tetragonal Cs₂ScTa₂O₈ (P4/mmm)
functional: MACE-MPA-0 (machine-learned potential)
E_form: -2.50 eV atom⁻¹